Computed values

NbMoN2 (P3m1) | SevenNet-l3i5 (machine-learned potential) (remark: without LO-TO splitting) | highest-frequency Γ mode without LO–TO splitting: 730 cm-1
NbSe2, sheet, +2.4% biaxial strain in its plane | DFT-r2SCAN | density of states N(E) averaged over approximately E_F ± 0.2 eV: 0.974 states/eV per atom | elastic strain energy: 14.40 meV atom⁻¹ | mean in-plane 2D stress (positive = tensile): 2.814 N/m
InYAl2N4 (P-42m) | RPBE | formation energy: -0.75 eV/atom
ZrWS4 (P2/m) | rVV10 | min. optical phonon freq. at Γ (imag. as negative): 77.53 cm-1
ordered In0.75Ga0.25Se0.5S0.5 (P3m1), P = 3 GPa | PET-MAD-S 1.6+D3(BJ) (machine-learned potential) (remark: without LO-TO splitting) | highest-frequency Γ mode without LO–TO splitting: 312 cm-1
TiPt7Si5Ge3 (Pm), +2.25% strain applied along the [100] axis | DFT-PBEsol | density of states N(E) averaged over approximately E_F ± 0.4 eV: 0.417 states/eV per atom | elastic strain energy: 2.990 meV atom⁻¹ | applied uniaxial stress (σ > 0 for tension): 2.799 GPa
CaF2-type CoSi2 | DFT (LDA) (remark: without LO-TO splitting) | highest-frequency Γ mode without LO–TO splitting: 348 cm-1
Pb2FeTaO6 (Fm-3m), (111)-layered antiferromagnetic order | DFT-PBEsol | total magnetic moment per atom: 0.00 μ_B/atom
ordered W0.75Mo0.25Se1.5Te0.5 (Pmm2), -2% strain applied along the [001] axis | PBE+D3(BJ) | unit-cell parameter a: 3.348 Å | b-axis length: 13.14 Å | c: 5.654 Å | density ρ: 9.191 g cm⁻³ | average nearest-neighbor distance: 2.554 Å | shortest W–neighbor distance in the first coordination shell: 2.519 Å
Ag2NiO2 (R-3m) | LAK | total magnetic moment per atom: 0.18 μ_B/atom
Mg14AlSb (P-6m2), (10-10) in-plane biaxial strain of -2.4% | BLYP (remark: doubtful) | density of states N(E) averaged over approximately E_F ± 0.4 eV: 0.376 states/eV per atom | elastic strain energy: 4.700 meV atom⁻¹
cubic SrTiO3 (Pm-3m), at 4 GPa | DFT-PBEsol | average high-frequency dielectric constant: 6.344; vs measured: SrTiO3 (perovskite, Pm-3m) at ambient pressure: electronic permittivity 5.2
Pb3GeSn2 (Imm2) | DFT-PBEsol | average volume per atom: 35.7 Å3/atom
BaTiO3 (Amm2), P = 6 GPa | GW (G₀W₀@LDA) | calculated band gap E_g: 3.71 eV; vs measured: BaTiO3 (tetragonal, P4mm) at ambient pressure: band gap 3.3 eV
rock-salt SrO | GW (G₀W₀@LDA) | calculated band gap E_g: 5.36 eV; vs measured: band gap 6.0 eV (NaCl type, approximate)
Ba2InBi (Amm2), +2.4% [100]/[001] shear strain | DFT-PBE | calculated band gap E_g: 0.00 eV